Computed values

According to rev-vdW-DF2, atomic boron adsorbed as a layer on Pt(111) (1.29 nm² cell) has a work function (0.8 per nm²) of 5.94 eV, a mean Bader charge per adsorbate (0.8 per nm²) of 0.59 e, a work function (2.3 per nm²) of 5.92 eV and a mean Bader charge per adsorbate (2.3 per nm²) of 0.59 e.
At the rev-vdW-DF2 level, an adlayer of CH3O on Ru(10-15) (1.35 nm² cell) (remark: at best metastable in rev-vdW-DF2; a forced packing, past saturation) shows a work function (12.6 per nm²) of 3.40 eV and a mean Bader charge per adsorbate (12.6 per nm²) of -0.49 e.
According to r2SCAN+rVV10, a pseudomorphic Ag overlayer on Al(100) (3 monolayers) has a work function of 4.25 eV, a shortest distance from the first layer to substrate Al of 2.79 Å, a magnitude of the top layer's Hirshfeld spin moment per atom of 0.00 μB and a top layer's d-band centre relative to the Fermi level of -4.44 eV.
According to r2SCAN+rVV10, a full inhibitor layer of CF3COOH (bound by CF3COOH → C2OF3* + O* + ½ H2) on clean Mo(110) (1.54 nm² cell, 3.9 molecules per nm²) (remark: the first product reacted further) has a work function of 6.12 eV.
According to r2SCAN, a suspended (111)-oriented film, 1.74 nm in thickness, of cobalt disilicide (#225) (17 atomic layers, both faces Si-terminated and cut 1.53 Å above the next Si layer) (remark: this method missed its lab check on elements' work functions) has a work function of 5.75 eV.
According to RPBE on rescaled r2SCAN geometries, a suspended (100)-oriented film, 0.66 nm in thickness, of cobalt monosilicide (#198) (12 atomic layers, both faces Co/Si-terminated and cut 0.87 Å above the next Co/Si layer, with 5.2 N atoms/nm² adsorbed in an ordered layer on the top face) (remark: this method missed its lab check on elements' work functions) has a work function (mean of the top and bottom faces) of 4.66 eV.
At the r2SCAN+rVV10 level, a pseudomorphic W overlayer on Mo(110) (1 monolayer) shows a work function of 4.99 eV, a shortest distance from the first layer to substrate Mo of 2.66 Å, a Bader charge per atom of the first layer of -0.10 e, a magnitude of the top layer's Hirshfeld spin moment per atom of 0.00 μB and a top layer's d-band centre relative to the Fermi level of 0.02 eV.
At the r2SCAN+rVV10 level, one Na atom on free-standing graphene with a four-atom hole (one C and its three neighbours) (where it lands, in a periodic sheet of 68 atoms) shows a work function (on the atom's side) of 4.23 eV.